r²SCAN+rVV10 predicts that zinc-blende-type GaN alloyed with Nd at a cation fraction of 25% (unstressed, disorder represented by a single Ga36Nd12N48 quasirandom cell) (remark: not checked against measurements) has a lattice constant a of 4.720 Å.
DFT-r2SCAN gives cubic gallium(III) antimonide (F-43m, #216) (at a constant hydrostatic tensile stress of 2 GPa) a lattice constant a of 6.221 Å. Experiment gives GaSb (sphalerite, F-43m) at ambient pressure a = 6.095 Å (298 K).
DFT-PBEsol gives a perovskite SrHfO3 supercell of 8 formula units with 1 Hf replaced by Zn and 1 O removed (minimum-energy configuration among those sampled, fully optimized, P1 symmetry, a ≤ b ≤ c in pseudocubic notation) (remark: not checked against measurements) a lattice constant a of 4.059 Å, a lattice constant b of 4.061 Å, a lattice constant c of 4.066 Å, a volume per formula unit of 67.02 Å³, a mean bond angle at the anions that join octahedra of 157.0 degrees and a largest deviation of a cell angle from 90° of 0.3 degrees.
r²SCAN+rVV10 predicts that layered hexagonal (held flat) AlN with Ca on 16.7% of the cation sites and Zr on 16.7% of the cation sites (clamped to the wurtzite phase's (0001) plane at -2% biaxial strain, one quasi-random Al32Ca8Zr8N48 cell) (remark: not checked against measurements) has a lattice constant a of 3.240 Å and a lattice constant c of 4.861 Å.
DFT-PBEsol gives rock salt Al0.67Sc0.33N with As on 2.08% of the anion sites (unstressed, disorder represented by a single Al32Sc16N47As quasirandom cell) (remark: not checked against measurements) a lattice constant a of 4.243 Å.
r²SCAN+rVV10 predicts that Y-doped layered hexagonal ZnO with charge-compensating cation vacancies (Y on 8.33%, vacancies on 4.17% of cation sites), layers held flat (unstressed, disorder represented by a single Zn42Y4O48 quasirandom cell) (remark: not checked against measurements) has a lattice constant a of 3.450 Å and a lattice constant c of 4.467 Å.
DFT (LDA) predicts that GaN with dual cation substitution by Mg (8.33%) and Ta (4.17%) in the layered-hexagonal (h-BN-type) phase, layers held planar (unstressed, disorder represented by a single Ga42Mg4Ta2N48 quasirandom cell) (remark: not checked against measurements) has a lattice constant a of 3.312 Å and a lattice constant c of 4.627 Å.
DFT (LDA) predicts that a rock-salt MgO supercell with 4 of its 16 Mg atoms replaced by Be (one quasi-random cell, (001) film clamped to the lattice of NbN, space group P1, pseudocubic axes a ≤ b) (remark: not checked against measurements; the rock-salt cell is far from its ideal form; the film keeps a shear from its dopants' order) has a lattice constant a of 4.348 Å, a lattice constant b of 4.350 Å and a lattice constant c of 3.891 Å.
r²SCAN+rVV10 gives layered hexagonal (held flat) AlN with Fe on 8.33% of the cation sites (stress-free, one quasi-random Al44Fe4N48 cell) (remark: not checked against measurements) a lattice constant a of 3.301 Å and a lattice constant c of 4.158 Å.
DFT-r2SCAN gives zinc blende Al0.67Sc0.33N:P with P on 2.08% of anion sites (unstressed, disorder represented by a single Al32Sc16PN47 quasirandom cell) (remark: not checked against measurements) a lattice constant a of 4.559 Å.
DFT (LDA) gives AlN with dual cation substitution by Mg (16.7%) and Zr (16.7%) in the layered-hexagonal (h-BN-type) phase, layers held planar (film constrained in plane to the (0001) net of the wurtzite phase, equibiaxial strain -3%, alloy modeled by one Al32Mg8Zr8N48 SQS) (remark: not checked against measurements) a lattice constant a of 3.129 Å and a lattice constant c of 4.629 Å.
r²SCAN+rVV10 predicts that ferroelectric orthorhombic ZrO2 (space group Pca21) with 1.56% of the anion sites occupied by N and 1.56% by Cl (unstrained Zr32O62NCl supercell) (remark: not checked against measurements) has a lattice constant a of 5.288 Å, a lattice constant b of 5.080 Å and a lattice constant c of 5.100 Å.